When SiAsH (Pm, no. 6) is calculated with r²SCAN+rVV10, the hole density of states mass is 1.3 m_e, the effective density of valence states at 300 K is 3.7e+19 per cm³ and the distance to the next valence band is 0.41 eV.

We ran r²SCAN+U on FePO$_{4}$ (P2$_{1}$/c, no. 14) and found that its net moment is 0.00 μB per atom.

When Ru$_{5}$Ti$_{4}$Y (P4/mmm, no. 123) is calculated with DFT (r2SCAN), the mean interband ε2 from 800 to 2500 nm is 24.

When Tc$_{2}$FeO$_{8}$ (C2/m, no. 12) is calculated with r²SCAN+rVV10, the site moments (Fe) is 3.59 μB and the site moments (Tc) is -0.06 μB.

We ran DFT (r2SCAN) on Mo$_{5}$Tl$_{4}$O$_{17}$ (P$\bar{1}$, no. 2) and found that its mean Bader charge (Tl) is 0.87 e, its mean Bader charge (Mo) is 2.76 e and its mean Bader charge (O) is -1.02 e.

When Zn$_{7}$Ag$_{2}$Sc$_{3}$ (R$\bar{3}$m, no. 166) is calculated with DFT (r2SCAN), the permittivity at 633 nm (ε1) is -5.7 and the permittivity at 633 nm (ε2) is 8.5.

We ran DFT (r2SCAN) on HfCa$_{2}$S$_{4}$ (Pbam, no. 55) and found that its cohesive energy with spin-orbit coupling is 5.29 eV/atom.

When C$_{9}$H$_{10}$ClNO$_{5}$S (P$\bar{1}$, no. 2) is calculated with r²SCAN+rVV10, the mean Bader charge (C) is 0.19 e, the mean Bader charge (H) is 0.16 e, the mean Bader charge (O) is -0.96 e, the mean Bader charge (N) is 0.38 e, the mean Bader charge (S) is 1.26 e and the mean Bader charge (Cl) is -0.20 e.

We ran DFT (r2SCAN) on Rb$_{3}$AcB$_{2}$O$_{6}$ (P$\bar{3}$m1, no. 164) and found that its mean electron mass is 0.50 electron masses.

When TiUK$_{2}$O$_{6}$ (Fm$\bar{3}$m, no. 225) is calculated with hybrid DFT (HSE06), the calculated band gap is 3.54 eV.

We ran r²SCAN+U on CrFeTeO$_{6}$ (P4$_{2}$nm, no. 102) and found that its effective density of valence states at 300 K is 1.5e+20 per cm³, its distance to the next valence band of its spin is 0.00 eV and its distance to the valence top of the other spin is 0.73 eV.

When TcPbCl$_{6}$ (C2/m, no. 12) is calculated with r²SCAN+rVV10, the energy of formation is -1.15 eV per atom.

We ran r²SCAN+rVV10 on Mn$_{2}$GeSe$_{4}$ (I$\bar{4}$2m, no. 121) and found that its bulk over shear modulus is 2.43, its longitudinal sound speed is 3.32 km/s, its transverse sound speed is 1.71 km/s, its mean sound speed is 1.92 km/s, its Debye temperature is 193 K and its minimum lattice thermal conductivity is 0.43 W/(m K).

We ran DFT (r2SCAN) on Pt$_{4}$Mg$_{3}$Y$_{2}$ (P2$_{1}$/c, no. 14) and found that its nearest neighbours (Mg–Pt) is 2.66 Å and its nearest neighbours (Y–Pt) is 2.84 Å.

When GaFrH$_{3}$ (C2/m, no. 12) is calculated with DFT (r2SCAN), the volume is 20.8 Å³ per atom.

When Rb2LiCoF6 (Immm) is calculated with hybrid DFT (HSE06), the calculated band gap is 4.06 eV.

When GaPdScY (Amm2, no. 38) is calculated with DFT (r2SCAN), the electrons per atom (filled shells, Y 4d) is 2.0, the band centre from the Fermi level (filled shells, Y 4d) is -1.98 eV, the electrons per atom (filled shells, Sc 3d) is 1.7, the band centre from the Fermi level (filled shells, Sc 3d) is -1.59 eV, the electrons per atom (filled shells, Pd 4d) is 9.2 and the band centre from the Fermi level (filled shells, Pd 4d) is -3.47 eV.

We ran DFT (r2SCAN) on YBaKB$_{6}$O$_{12}$ (R3, no. 146) and found that its mean Bader basin volume (K) is 20.1 Å³, its mean Bader basin volume (Ba) is 24.9 Å³, its mean Bader basin volume (Y) is 12.5 Å³, its mean Bader basin volume (B) is 1.6 Å³ and its mean Bader basin volume (O) is 16.3 Å³.

We ran DFT (r2SCAN) on Ni12GaSi3 (P4/mmm) and found that its mean Bader basin volume (Ni) is 10.5 Å³, its mean Bader basin volume (Ga) is 10.8 Å³ and its mean Bader basin volume (Si) is 10.7 Å³.

We ran DFT (r2SCAN) on CuTa$_{5}$S (F$\bar{4}$3m, no. 216) and found that its states at the Fermi level per eV per atom of its element (Ta 5d) is 0.44, its states at the Fermi level per eV per atom of its element (Cu 3d) is 0.080 and its states at the Fermi level per eV per atom of its element (S 3p) is 0.055.

When Ca8Zn2In (Imm2) is calculated with DFT (r2SCAN), the resistivity times mean free path along worst axis is 48.6 ×10⁻¹⁶ Ω m² and the spin polarisation of current is -70 %.

When CsPCl6 (R-3m) is calculated with r²SCAN+rVV10, the electron density of states mass is 1.2 m_e, the effective density of conduction states at 300 K is 3.4e+19 per cm³, the distance to the next conduction band is 3.21 eV, the hole mass is 2.4 m_e, the hole density of states mass is 5.9 m_e and the effective density of valence states at 300 K is 3.6e+20 per cm³.

When AgSrF$_{5}$ (C2/c, no. 15) is calculated with DFT (r2SCAN), the mean Bader charge (Ag) is 1.62 e, the mean Bader charge (Sr) is 1.75 e and the mean Bader charge (F) is -0.67 e.

We ran r²SCAN+rVV10 on La$_{3}$SrBa$_{4}$Te$_{8}$ (R$\bar{3}$m, no. 166) and found that its states at the Fermi level per eV per atom of its element (Ba 5d) is 0.52, its states at the Fermi level per eV per atom of its element (Sr 4d) is 0.29, its states at the Fermi level per eV per atom of its element (La 5d) is 1.05, its states at the Fermi level per eV per atom of its element (La 4f) is 0.16, its states at the Fermi level per eV per atom of its element (Te 5s) is 0.002 and its states at the Fermi level per eV per atom of its element (Te 5p) is 0.051.

We ran r²SCAN+rVV10 on ZnAuRh$_{2}$Ba$_{4}$ (P$\bar{6}$m2, no. 187) and found that its volume is 37.2 Å³ per atom.

We ran DFT (r2SCAN) on Li2(OH)Cl (Pnma) and found that its distance to the next valence band is 0.00 eV.

We ran r²SCAN+rVV10 on RhNaCs$_{2}$Br$_{6}$ (P$\bar{3}$m1, no. 164) and found that its volume is 32.1 Å³ per atom.

When La2Ni4PdAs3 (P-4m2) is calculated with DFT (r2SCAN), the states at the Fermi level is 0.65 per eV per atom.

When LaI$_{2}$Br (Cmcm, no. 63) is calculated with r²SCAN + spin-orbit coupling, the valence spin splitting is 0.00 meV, the valence spin splitting coefficient α is 0.00 eV Å, the conduction spin splitting is 0.00 meV and the conduction spin splitting coefficient α is 0.00 eV Å.

We ran DFT (r2SCAN) on TiZrCSb (P$\bar{6}$m2, no. 187) and found that its states at the Fermi level per eV per atom of its element (Zr 4d) is 0.58, its states at the Fermi level per eV per atom of its element (Ti 3d) is 0.97, its states at the Fermi level per eV per atom of its element (C 2p) is 0.089, its states at the Fermi level per eV per atom of its element (Sb 5s) is 0.024 and its states at the Fermi level per eV per atom of its element (Sb 5p) is 0.54.

We ran DFT (r2SCAN) on PdCu6Zn2 (C2/m) and found that its energy of formation is -0.13 eV per atom.

When Al$_{3}$Ag$_{7}$ (Pmm2, no. 25) is calculated with DFT (r2SCAN), the resistivity times mean free path along worst axis is 19.0 ×10⁻¹⁶ Ω m².